Crystal & Symmetry & Case & Method & Remark & Result & lab value \\
\hline
Sc6CdIn & P-6m2 & Zn substituting for In, 1 in 6 & r²SCAN & - & substitutional energy 0.9 eV & - \\
ordered Ga0.5Al0.5As0.5Sb0.5 & #25 & point defect Cd_Ga, 1 of 8 replaced & r²SCAN & doubtful & substitutional energy 0.8 eV & - \\
KAgTe & P4/nmm & (100) surface, 11.8 Å film & r²SCAN+D4 & - & ionization potential (IP) 3.7 eV & - \\
TiSiO4 (titanium orthosilicate) & #187 & point defect V_Si^{0}, 36-site supercell, all Δμ = 0 relative to the elemental phases & PBEsol & doubtful: it includes the strain energy of another functional's geometry & formation energy 16.7 eV & - \\
AlSb (aluminum antimonide) & - & (100)-oriented film, ~14 Å thick, outermost Sb replaced by Bi & PW91 & - & DOS within ~0.2 eV of E_F 0.442 states/eV per atom & - \\
Cu2Th & #191 & - & r²SCAN & - & DOS within ~0.2 eV of E_F 0.663 states/eV per atom; mean Fermi speed 4.297 10⁵ m/s & - \\
δ-titanium mononitride & - & (110)-oriented surface, film 8.9 angstroms in thickness & PBE & - & work function 3.0 eV & TiN (Fm-3m): work function 4.6 eV \\
LiBO2 (lithium metaborate) & #14 & point defect N_O (4-fold site), 1 of 16 replaced & r²SCAN & - & net spin magnetization integrated over the cell 1 μB; maximum local spin moment 0.604 μB & - \\